r2SCAN predicts that an In atom (bonded to 4 O and 1 H; to 5 O without the defect; 2.07 Å from the defect) at an O vacancy holding two H (charge 0; as two H on metals; the missing O was bonded to 2 In, 1 Ga and 1 Zn; nearest metals Zn at 2.0 Å, Ga at 2.4 Å, In at 2.5 Å, In at 2.5 Å and Ga at 3.3 Å) in a-InGaZnO₄ at a low density of 4.75 g/cm³ (remark: such values missed their lab check, which had only other elements; a learned potential made the glass) has a quadrupole coupling constant C_Q of ¹¹⁵In of 316 MHz and an electric field gradient asymmetry parameter of 0.36.
ωB97M-V with measured sublimation enthalpies and rev-vdW-DF2's formation energy of the solid predicts that the reaction Co(acac)3(g) + 2 SiH4(g) → CoSi2(s) + 6 C2H4(g) + 3 CO2(g) + 5/2 H2(g) (acac: acetylacetonate) (remark: this method missed its lab check) has a ΔrH(298 K) of 1.32 eV.
rev-vdW-DF2 predicts that the reaction chain-C6* → 2 CCC* on Si-terminated tetragonal MoSi2(112) (chain-C6: a chain of bare carbon atoms) has a stretched C–C distance of the dissociating bond in the transition state of 2.64 Å, an abs(ν_imag) at the TS, rigid slab of 260 cm⁻¹, a net atomic Bader charges summed over the adsorbate in the transition state of -6.12 e and a zero-point vibrational energy correction to the forward reaction barrier of -0.11 eV.
rev-vdW-DF2 predicts that the band of the O-H stretch of weakly hydrogen-bonded OH bonded to Si (2 modes per cell) on amorphous SiO₂ surface with 2.1 trimethylsiloxy and 2.1 OH groups per nm² (slab model with a cell area of 1.5 nm²) (remark: not checked against measurements; one small patch, and a learned potential made the glass) has an IR intensity per cell with the field normal to the surface of 19 km/mol.
r2SCAN+rVV10 predicts that a free-standing (0001) film of 8 cation layers cut from α (corundum, R-3c) Al2O3 (indexed on a 4.8 × 4.8 × 13.0 Å cell, with 2 HF taken up on each face per 20 Å² cell) (remark: not checked against measurements; sensitive to the arrangement of H) has a separation of cation layers 7 and 8 (layer 1 at the face with the higher vacuum level) of 2.049 Å.
transition-state theory on ωB97M-V//r2SCAN+rVV10 predicts that the reaction O-H* + Hf(MeCp)2Me(OMe) → O-Hf(MeCp)2Me* + MeOH (Hf(MeCp)2Me(OMe) = methoxo(methyl)bis(methylcyclopentadienyl)hafnium) at a full inhibitor layer of butylphosphonic acid (bound by BuPO3H2 + OH* → PC4H10O3* + H2O; 3.3 per nm²) on amorphous HfO2 with 6.7 OH per nm² (1.19 nm² cell, gas at 10 Pa) (remark: not checked against measurements; a spectator ligand has slipped on or left its metal; no saddle was found; one patch of a glass that a learned potential made; the products lie above the transition state; with estimated vibrations) has a log10(r_net / s⁻¹) per site at 150 °C, competing reactions neglected of -28.6, a log10(r_net / s⁻¹) per site at 250 °C, competing reactions neglected of -23.5 and a log10(r_net / s⁻¹) per site at 350 °C, competing reactions neglected of -20.1.
RPBE//rev-vdW-DF2 gives H2 adsorbed on Ru(0001) precovered with 1.3 dmbd per nm² (1.59 nm² cell, dmbd: 2,3-dimethylbutadiene) (remark: the same calculation in rev-vdW-DF2 missed its lab check on clean surfaces; it may split as it lands; the clean surface's cell may differ in width) a shift in adsorption energy vs. the clean surface (positive if weaker) of 0.08 eV.
r2SCAN+rVV10 with HSE06 band edges predicts that a Cuᵢ center in zinc-blende GaSb (using elemental reference phases for the atomic chemical potentials) (remark: an unsure finite-size correction; a lower state may be missing; not checked against measurements) has an E_form (EF at midgap) of 1.49 eV and a q minimizing the formation energy E_f(q) at EF = Eg/2 above the VBM of 1 e.